| Compound | Symmetry | System | Functional | Remark | Result |
|---|---|---|---|---|---|
| dissociation CH$_{2}$CO* → CH$_{2}$* + CO* on the Si-terminated RhSi(011) surface (MnP structure, axis setting b < a < c) precovered with 15.2 Si atoms per nm² | - | slab area 1.58 × 10⁻¹⁴ cm² per cell | harmonic transition-state theory on optB88-vdW//rev-vdW-DF2 | the same calculation in rev-vdW-DF2 missed its lab check on clean surfaces' barriers; an adsorbed state may be short-lived; the surface itself rearranges | log₁₀(k_−1/s⁻¹), reverse step, per site with θ = 1 for each reacting adsorbate, T = 300 °C -1.1 |
| Mo at the Ir/β-Si$_{3}$N$_{4}$ coincidence phase boundary, (111) plane of Ir against (0001) plane of β-Si$_{3}$N$_{4}$ | - | one impurity atom per 1.60 nm², near-coincidence match of 25:3 surface cells, in-plane rotation 30°, misfit accommodated by straining Si$_{3}$N$_{4}$ 3.2% and 3.2% | r²SCAN | not checked against measurements; an idealized interface, with no sites tried inside the Si3N4; the fracture surfaces are metastable | E$_{seg}$^FS, solute from a bulk substitutional site in Ir to the Ir fracture surface (negative = binding) -0.29 eV |
| freestanding (100)-oriented ZrO$_{2}$ thin film 6 cation layers thick, cut from the ferroelectric orthorhombic Pca2_1 phase | - | c-polar, 1×2 surface cell (51 Å²), clean faces, 1 Al_Zr + 1 F_O, both at the outermost cation layer | one-shot HSE06 on r2SCAN+rVV10 orbitals and geometries | not checked against measurements; the doped film is only metastable; the k-mesh can miss a band edge | E$_{vac}$ − E$_{VBM}$ at the surface closest to the dopants 9.14 eV; ionization energy I of the face farther from the dopants 8.35 eV; electron affinity (EA) at the face closest to the dopants 3.92 eV; surface electron affinity on the side of the slab furthest from the dopant atoms 3.13 eV; theoretical band-gap energy (counting any surface states) 5.23 eV |
| underdense amorphous InGaZnO$_{4}$ of density 4.75 g/cm³ | - | O atom (bonded to 2 In and 1 Zn; 3.63 Å from the defect) at interstitial H (charge +1; as a hydroxyl; nearest metals Ga at 2.4 Å, Zn at 2.6 Å, In at 2.7 Å, Ga at 3.2 Å and Zn at 3.3 Å) | LAK on r2SCAN geometries | such values missed their lab check; a learned potential made the glass; includes a lasting rearrangement of the glass | ¹⁷O NMR quadrupolar coupling parameter C_Q 2.45 MHz |
| the gas-phase dissociative electron attachment e⁻ + Te(tBu)Cl → TeCl⁻ + tBu | - | - | CCSD(T)//ωB97X-D3(BJ) | not checked against measurements | 0 K thermochemical threshold energy -0.19 eV |
| bare MgO(100) | - | Mo atom (bonded to 6 C) of intact adsorbed Mo(CO)6, coverage 0.71 per nm² | HSE06 ΔSCF on r2SCAN+rVV10 geometries | its lab check passed, but had no case like this; its calibration, in a metal, may not carry over; a bond of the surface opens; less sure for a transition metal in a compound | Mo 3d5/2 core-level binding energy (CLBE, from the surface's pre-adsorption vacuum level, aligned to one measured peak) 232.74 eV |
| *CH$_{3}$CH$_{2}$I → *C$_{2}$H$_{5}$ + *I on CO*-precovered Rh(111), 9.9 CO* nm⁻² | - | slab area 1.01 × 10⁻¹⁴ cm² per cell | RPBE//rev-vdW-DF2 | the reactant is unbound in this method, so this means little | activation energy (E$_{a}$) relative to the adsorbed reactant state 1.31 eV |
| O vacancy holding one H in amorphous In-Nb oxide (In:Nb = 5:1) | - | - | r²SCAN | a learned potential made the glass; not checked against measurements | site-to-site spread (SD) of the lowest single-jump barrier, metal-site H to OH, q = +1 0.91 eV; σ of the lowest single-hop E$_{m}$ over sites (H transfer from metal to metal, charge +1) 0.62 eV |
| monoclinic (P21/c) ZrO2 with La on 6.25% of the cation sites and compensating vacancies on 1.56% of the O sites | - | clamped to the polar phase's (001) plane at -3% biaxial strain, in its own lowest orientation, one quasi-random Zr30La2O63 cell | GGA-PBEsol | not checked against measurements | energy difference from the polar Pca2_1 film, E − E$_{film}$(Pca2_1) -13.1 meV per formula unit |
| Sb on Si's site near the interface of SiO2 on Si(001) (model 3) | - | 1.2 Å into the amorphous SiO2 from interface 2, at a site bonded to 4 O, Fermi level at the VBM of Si, against rhombohedral Sb and Si | HISS | one site in one model; includes a wider rearrangement of the stack; not converged with the cell's size; not checked against measurements | formation energy, charge state +1 4.98 eV; formation energy, charge state 0 5.61 eV |
| beta-SiC | - | complex of a carbon-on-silicon antisite defect and nitrogen at the carbon position, 3C polytype, charge 0, C3v symmetry, local vibrational mode: the only one, mostly of atoms other than the defect's C and N, 2-fold degenerate, in a phonon gap | PBEsol at r2SCAN's lattice | its lab check passed, but had no case like this | harmonic vibrational frequency 698 1/cm |
| short-circuited TiN(111)/ZrO$_{2}$(001)/TiN(111) capacitor with a polar Pca2_1 film and Ti-terminated electrodes | - | 8 cation planes thick, rock-salt TiN strained to fit the film, abrupt single-domain model, polarization counted from cubic fluorite, with 1/2 N added for each outermost cation at its top interface, at the top electrode | PBEsol with a finer k-mesh on r2SCAN+rVV10 geometries | the same calculation in r2SCAN+rVV10 missed its lab check; a band edge is near the Fermi level in r2SCAN+rVV10, so carriers may spill into the film; electrons in the film probably pin an interface's barrier; includes any change in the interface's bonding | electron barrier change ΔΦ$_{n}$ upon polarization switching (away from the electrode minus toward it) 0.37 eV |
| the gas-phase ligand exchange NbBr5 + Al(N(CH3)2)3 → Nb(N(CH3)2)Br4 + Al(N(CH3)2)2Br | - | - | ωB97M-V//ωB97X-D3(BJ) | - | Eckart tunneling correction factor for the highest transition state at 100 °C 1; Eckart tunneling correction factor for the highest transition state at 200 °C 1; Eckart tunneling correction factor for the highest transition state at 300 °C 1; Eckart tunneling correction factor for the highest transition state at 400 °C 1 |
| monoclinic HfO2 | P21/c | Si on Hf's site next to Sn on Hf's site, charge -1, spin 1/2, about C1 symmetry, nucleus: O with 2 Hf at 2.01 to 2.11 Å and 1 Sn at 2.07 Å, 2.07 Å from the atom with the most spin | r2SCAN on HSE06 geometries | this charge is never the stable one | ¹⁷O NQCC -1.98 MHz; integrated spin magnetization in the atom's Voronoi volume 0.061 electrons |
| clean (101)-oriented anatase-type TiO$_{2}$ surface | - | surface Ti atom (bonded to 5 O, and to Cl of the adsorbate; 0.8 Å below the adsorbate-free surface's top heavy atom; one of 3 alike) beside intact adsorbed ZrCl4, surface coverage 0.86 nm⁻² | r2SCAN+rVV10 | - | minimum bond distance r$_{min}$(Ti–O) 1.84 Å; max. Ti-O bond distance 2.01 Å; surface–adsorbate Ti–Cl bond length 2.48 Å |
| amorphous In-Zn oxide (In:Zn = 5:1) | - | In atom (bonded to 6 O; 3.55 Å from the defect) at an O vacancy holding one H (charge +1; as H on metal; the missing O was bonded to 3 In; nearest metals In at 2.0 Å, In at 2.0 Å, In at 2.2 Å, Zn at 3.3 Å and In at 3.6 Å) | r²SCAN | such values missed their lab check, which had only other elements; a learned potential made the glass | ¹¹⁵In quadrupole coupling C_Q (eQV_zz/h) -282 MHz; η$_{Q}$ 0.83 |